HISS gives PtSnSeS₂ (space group #12) (-2.25% equibiaxial strain in (010), other strain components zero) a theoretical minimum direct band gap of 2.352 eV. r2SCAN gives PbHfO3 (space group P21/m) a unit-cell edge length a of 5.372 angstrom, a cell parameter along the b axis of 3.441 angstrom, a unit-cell edge length c of 8.309 angstrom, a mass density of 9.589 g cm⁻³, an average nearest-neighbour interatomic distance of 2.147 angstrom and a β (conventional cell) of 102.0 deg. PBEsol gives MgZn2S2Se (space group I-4m2) a C13 of 55.96 GPa, a C33 of 88.20 GPa, a C44 of 34.65 GPa, a polycrystalline Poisson's ratio ν (Hill average) of 0.329, a v_L (polycrystal) of 5.116 km/s and a S-wave velocity of the polycrystalline material of 2.582 km/s. AFQMC predicts that ordered Ba₀.₅Sr₀.₅Te (space group #160) has a cohesive energy of the solid of 4.061 eV per atom. PBEsol predicts that Y₃Au₂Ag (space group #123) (remark: without LO-TO splitting) has a highest optical phonon frequency at Γ of 167 cm^-1. SOGGA gives WMoRu2 (space group P4/mmm) a formation energy per atom of 0.07 eV per atom. HSE06 gives NbMo₂C₂ (space group #166) a lowest zone-center optical phonon frequency (negative if imaginary) of 106.4 cm^-1. r2SCAN predicts that CdYAuGa (space group F-43m) has a lowest zone-center optical phonon frequency (negative if imaginary) of 87.18 cm^-1.